Calculated properties

- the gas-phase reaction AlH3(PH3) → AlH3 + PH3: PBE0-D3(BJ) reactant Al-P distance to the leaving group 2.515 Å, total Mayer-Wiberg bond order to the leaving ligand 0.58, relaxed bond force constant k_relaxed for the bond that dissociates 62 N/m, Bader charge of the leaving ligand in the reactant 0.01 e, unrelaxed electronic dissociation energy 89 kJ mol⁻¹
- gas-phase reaction AlMeCl2(PH3) → AlMeCl2 + PH3: PBE0-D3(BJ) reactant Al-P distance to the leaving group 2.517 Å, total Mayer-Wiberg bond order to the leaving ligand 0.51, relaxed bond force constant k_relaxed for the bond that dissociates 63 N/m, Bader charge of the leaving ligand in the reactant 0.04 e, unrelaxed electronic dissociation energy 100 kJ mol⁻¹